## tetragonal Ru5W2VB2 in P4/mbm
r2SCAN results
volume per atom: 12.4 Å^3/atom